First-principles data

Compound  System  Functional  Remark  Result
cubic diamond (C)  substitutional Mg dopant, neutral, 2 unpaired electrons, 1e20 defects/cm³, 300 K, relaxation-time approximation  HSE06 (partly with r²SCAN force constants) + T-matrix and Boltzmann transport  the same calculation in r2SCAN missed its lab check; leaves out scattering by the defect's spin or reorientation; rough, as its spin state depends on the k-points; rough, as a distortion around the defect is nearly unstable  phonon frequency f_50 at 50% of the accumulated κ_ph 13 THz; MFP below which phonons contribute 50% of the lattice thermal conductivity 78 nm
a-InZnO (In:Zn = 1:3)  Zn atom (bonded to 4 O at 1.94 to 2.03 Å), defect-free, quenched sample 7  HSE06 on r²SCAN geometries  such values missed their lab check; a learned potential made the glass  electric quadrupole interaction constant C_Q(⁶⁷Zn) -11.0 MHz
polar orthorhombic HfO2 (space group 29) with cation-site Ba at 6.25% and compensating O vacancies on 3.12% of the O sublattice  (111) film at 0% biaxial strain, one quasi-random Hf30Ba2O62 cell, uniform polarization reversal with oxygen crossing the cation planes, through Pbcm  HSE06 on r²SCAN+rVV10 geometries  not checked against measurements  transition-state energy for polarization switching, relative to the initial polar state 157.8 meV per formula unit
gaseous MoH(EtCp)2(OH)  -  ωB97X-D3(BJ)  -  permanent dipole moment 1.63 D
SiH3 adsorbed on Mo(110) precovered with 2.3 acac per nm²  1.75 nm² cell, acac: acetylacetonate  rev-vdW-DF2  the layer has a lower arrangement that the search missed  net charge of the adsorbed species by Bader analysis -0.59 e; adsorbate-induced work function change -0.03 eV; maximum harmonic vibrational wavenumber of the adsorbate 2054 1/cm
gaseous TiCl4(thf)  name: tetrachloro(tetrahydrofuran)titanium  ωB97M-V without VV10//ωB97X-D3(BJ)  not checked against measurements  electronic contribution to the mean static polarizability 21.7 Å3
adsorbed Al monomer at a type-B step (triangular microfacet) on Rh(111)  -  transition-state theory on PBEsol  the same calculation in r2SCAN+rVV10 missed its lab check on barriers  intralayer hop rate per path on the terrace, 25 °C 2.3e+09 s⁻¹; intralayer hop rate per path on the terrace, 100 °C 1e+10 s⁻¹; intralayer hop rate per path on the terrace, 250 °C 5.7e+10 s⁻¹; intralayer hop rate per path on the terrace, 400 °C 1.5e+11 s⁻¹
layered hexagonal (held flat) GaN with Zn on 25% of the cation sites and W on 8.33% of the cation sites  stress-free, one quasi-random Ga32Zn12W4N48 cell  HSE06 on r²SCAN+rVV10 geometries  this method missed its lab check; a structure has almost no gap, so the k-mesh may be too coarse  computed band gap E_g (counting any defect levels) 0.42 eV